Computed values

## α-quartz SiO2 (P3221), S on O's site next to Sn on Si's site, charge +3, spin 1/2, about C1 symmetry, nucleus: S with 2 O at 1.55 Å, part of the defect and with the most spin
DD-PBE0 on HSE06 geometries results
remark: the sign means little, as η is near 1
CQ(³³S): -31.9 MHz

## bixbyite In2O3 (Ia-3), Au on In's site, on the In site with 6 O neighbours at a mean 2.18 Å, net spin 0 μB at charge +2 and 1 μB at charge +1
DD-r²SCAN results
remark: one charge is never the lowest (negative U); such values missed their lab check
vertical emission energy for radiative capture of an electron by the defect in charge state +2: 0.37 eV
vertical optical transition energy for electron ionization at q = +1: 3.09 eV

## AlMo3 (Pm-3n, cubic), Cr3Si structure, sheared on the (011) plane in the [100] direction, all other stresses zero
r²SCAN results
E_strain at shear strain γ = 1.4%: 1.0 meV per atom
E_strain at shear strain γ = 3.5%: 6.4 meV per atom
E_strain at shear strain γ = 7%: 25.6 meV per atom
E_strain at shear strain γ = 10.5%: 57.1 meV per atom
E_strain at shear strain γ = 14%: 100.2 meV per atom
E_strain at shear strain γ = 17.5%: 154.0 meV per atom

## aluminum nitride (AlN) (P63mc, hexagonal), Cd substituting for Al at a c-type threading screw dislocation (TSD), Burgers vector b = [0001], ξ ∥ [0001], most stable core structure found, defect spacing of 10.0 Å along the dislocation line
dielectric-dependent r²SCAN hybrid on r²SCAN geometries results
remark: the same calculation in r2SCAN missed its lab check in Si
segregation energy to the dislocation for charge state -1, sign chosen so that positive means attraction: 2.90 eV

## 4H-silicon carbide (P63mc, hexagonal), S dopant on a C site, 4H polytype, charge +1, spin 1/2, on the hexagonal site of C, about Cs symmetry, nucleus: S with 4 Si at 2.18 to 2.31 Å, part of the defect, 2.31 Å from the atom with the most spin
HSE results
CQ(³³S): 5.24 MHz
asymmetry parameter of the electric-field-gradient (EFG) tensor: 0.29
integrated spin magnetization in the atom's Voronoi volume: 0.025 electrons
Ns↑ − Ns↓ in the atom's PAW sphere: 0.009 electrons
p-orbital spin population in the atom's PAW sphere: 0.007 electrons
d-projected spin magnetization within the atom's PAW sphere: 0.002 electrons

## free-standing (112) slab of tetragonal (P42/nmc) HfO2 with 7 cation layers, Miller indices referred to a 3.6 × 3.6 × 5.2 Å cell, clean surface
r²SCAN+rVV10 results
remark: not checked against measurements
mean surface M–(μ_2-O) bond distance: 2.01 Å
average net atomic charge (Bader) of surface oxygen with 2 cation neighbors: -1.26 e
mean surface M–(μ_3-O) bond distance: 2.10 Å
average net atomic charge (Bader) of surface oxygen with 3 cation neighbors: -1.31 e

## amorphous form of Ga2O3, Ga atom (bonded to 4 O at 1.81 to 1.87 Å), pristine, quenched model 7
r²SCAN results
remark: such values missed their lab check; a learned potential made the glass
C_Q(⁷¹Ga): 9.6 MHz
EFG tensor asymmetry: 0.69

## bare W(110), I atom (bonded to 3 W of the surface) of reacted HI (split into I (on W) and H (on W)), coverage 0.88 per nm²
r²SCAN ΔSCF on r²SCAN+rVV10 geometries results
remark: not checked against measurements; other products may be lower
I 3d5/2 BE shift (after adding the work function of the surface without adsorbates, reference: I attached to H in HI vapor): -2.36 eV
I 3d5/2 BE shift, initial-state part (adsorbate-free surface WF added, reference: I bonded to H in gas-phase HI): 1.47 eV
I 3d5/2 BE shift due to final-state effects, referenced to I bound to H in HI vapor (WF of the adsorbate-free surface added to the BE): -3.83 eV

## gas-phase dissociative electron attachment e⁻ + NbF4(NEtMe) → NbF3(NEtMe) + F⁻
B2GP-PLYP-D3(BJ)//ωB97X-D3(BJ) results
remark: not checked against measurements
thermodynamic threshold energy at 0 K: 1.95 eV

## gaseous Mg(SiMe3), name: (trimethylsilyl)magnesium
ωB97M-V//ωB97X-D3(BJ) results
remark: not checked against measurements
adiabatic ionization energy: 5.63 eV

## Pca2₁ Hf0.5Zr0.5O2, (011) film, in-plane biaxial strain +2%, a single quasi-random Hf16Zr16O64 configuration, best (lowest) unconstrained path found for reversing P in 32 f.u.
r²SCAN+rVV10 results
remark: not checked against measurements
ferroelectric switching barrier: 23.2 meV per formula unit

## tetragonal (P42/nmc) ZrO2 with Mg on 3.12% of the cation sites, compensating vacancies on 1.56% of the O sites and uncompensated vacancies on 1.56% of the O sites, stress-free, one quasi-random Zr31MgO62 cell
GGA-PBEsol results
remark: not checked against measurements
average ion-clamped dielectric constant ε∞: 5.79